| formula | space group | case | theory | remark | result |
|---|---|---|---|---|---|
| HfSiO4 | I41/amd | F on O's site next to P on Si's site, charge +1, spin 1/2, about Cs symmetry, nucleus: F with 2 Hf at 2.08 to 2.22 Å and 1 O at 2.38 Å, part of the defect, 2.62 Å from the atom with the most spin | DD-PBE0 on HSE06 geometries | this charge is never the stable one | Fermi contact hyperfine constant for ¹⁹F 0.21 MHz; ¹⁹F dipolar hyperfine coupling T (A∥ = A_iso + 2T) 2.07 MHz; net unpaired spin inside the atomic Voronoi polyhedron 0.000 electrons |
| ferroelectric orthorhombic HfO2 | - | complex formed by H at an interstitial site and a substitutional F impurity at the O site, charge -1, spin 1/2, on the O site with 3 Hf at a mean 2.10 Å, about C1 symmetry, nucleus: F with 1 H at 2.09 Å and 4 Hf at 2.09 to 2.67 Å, part of the defect, 2.54 Å from the atom with the most spin | HSE06 | this charge is never the stable one; the electron may be partly the host's own; in a test radical the isotropic part was over 25% off the all-electron value | Fermi contact hyperfine constant for ¹⁹F 62.9 MHz; ¹⁹F dipolar hyperfine coupling T (A∥ = A_iso + 2T) 21.7 MHz |